GGA-PBE gives a neutral O monovacancy (site 8 of 8) in CdO4Zn3 (space group Cm) (32-atom cell, from the pure elements) a formation energy of 3.10 eV.

PBE+D3(BJ) gives a neutral native In interstitial in GaIn3S2Se2 (space group P3m1) (32-atom cell, from the pure elements) a formation energy of 1.51 eV.

GGA-PBE predicts that a neutral Ge-on-Sn antisite defect in Ge4Si3Sn (space group P-4m2) (32-atom cell, from the pure elements) has a formation energy of -0.24 eV.

LAK predicts that a neutral Ge-on-C antisite in SnGeCSi5 (space group P1) (32-atom cell, from the pure elements) (remark: doubtful: it includes the strain energy of another functional's geometry) has a formation energy of -1.24 eV.

PW91 predicts that a neutral Ni monovacancy (8-fold site) in Al4Ni3 (space group P-1) (35-atom cell, Al-rich) (remark: doubtful: it includes the strain energy of another functional's geometry) has a formation energy of 0.44 eV.

GGA-PBE predicts that a neutral In-on-Al antisite defect (next to 3 N and 1 P) in Al3In3N4P2 (space group P3m1) (36-atom cell, from the pure elements) has a formation energy of 0.87 eV.

AM05 gives a neutral Cd monovacancy (site 3 of 3) in Cd5Se6Zn (space group R3) (24-atom cell, from the pure elements) (remark: doubtful: it includes the strain energy of another functional's geometry) a formation energy of 3.52 eV.

SevenNet-0 (machine-learned potential) predicts that a neutral Li monovacancy (site 1 of 2) in Al2GaLi3O6 (space group C2/m) (36-atom cell, from the pure elements) has a formation energy of 4.04 eV.

GGA-PBEsol gives a neutral native O interstitial in Hf3O8Zr (space group I-42m) (24-atom cell, from the pure elements) a formation energy of 1.95 eV.

rev-vdW-DF2 predicts that a neutral W monovacancy in NbSe4W (space group P-6m2) (24-atom cell, from the pure elements) (remark: doubtful: it includes the strain energy of another functional's geometry) has a formation energy of 4.36 eV.

DFT-LDA predicts that a neutral Pb monovacancy in O3PbTi (space group P4mm) (30-atom cell, from the pure elements) has a formation energy of 4.35 eV.

GGA-PBEsol predicts that a neutral Zr monovacancy (site 2 of 3) in C2SiZr (space group P3m1) (36-atom cell, from the pure elements) (remark: doubtful: it includes the strain energy of another functional's geometry) has a formation energy of 7.98 eV.

GGA-PBE gives a neutral As-on-Ti antisite defect in As2BaOTi2 (space group P4/mmm) (24-atom cell, from the pure elements) (remark: doubtful: it includes the strain energy of another functional's geometry) a formation energy of 4.25 eV.

DFT-LDA gives a neutral Ga monovacancy (site 3 of 4) in AsGa4Sb3 (space group R3m) (32-atom cell, from the pure elements) (remark: doubtful: it includes the strain energy of another functional's geometry) a formation energy of 2.02 eV.

AM05 gives a neutral Ge monovacancy (next to 1 C) in CGe3 (space group R3m) (28-atom cell, Ge-rich) (remark: doubtful: it includes the strain energy of another functional's geometry) a formation energy of 0.35 eV.

PET-OMat-S (machine-learned potential) predicts that a neutral Ti vacancy in Sc3TiN4 (space group Pm-3m) (32-atom cell, from the pure elements) has a formation energy of 3.94 eV.

BLYP gives neutral C in an interstitial position in HfN2W (space group P-6m2) (36-atom cell, from the pure elements) (remark: doubtful: it includes the strain energy of another functional's geometry) a formation energy of 4.49 eV.

GGA-PBE predicts that a neutral C vacancy (next to 6 Ta) in Ta3TiC4 (space group Pm-3m) (32-atom cell, from the pure elements) has a formation energy of 0.48 eV.

SevenNet-0+D3(BJ) (machine-learned potential) predicts that neutral H in an interstitial position in trigonal Se (space group P3121) (27-atom cell, from the pure elements) has a formation energy of 0.35 eV.

LAK gives a neutral Se monovacancy (site 1 of 2) in S2SeZn3 (space group P3m1) (36-atom cell, from the pure elements) (remark: doubtful: it includes the strain energy of another functional's geometry) a formation energy of 3.23 eV.

r2SCAN meta-GGA predicts that a neutral Si-on-Ti antisite defect in C54-Si2Ti (under -3% of biaxial strain in the (010) plane, 36-atom cell, Si-rich) (remark: doubtful: it includes the strain energy of another functional's geometry) has a formation energy of 3.16 eV.

GGA-PBEsol predicts that a neutral native O interstitial in wurtzite CdO (under -1% of biaxial strain in the (0001) plane, 36-atom cell, Cd-rich) has a formation energy of 3.39 eV.

r2SCAN meta-GGA predicts that neutral H in an interstitial position in Pb3Y5 (space group P63/mcm) (32-atom cell, Pb-rich) has a formation energy of -0.65 eV.

PBE+D3(BJ) gives a neutral Bi monovacancy in BiSbTe3 (space group R3m) (35-atom cell, from the pure elements) a formation energy of 2.20 eV.